Computed values

crystal & symmetry & theory & frequency of the lowest Γ-point optical mode (negative values denote imaginary frequencies) [1/cm] \\
\hline
P & R-3m & r2SCAN+D3(BJ) & 26.35 \\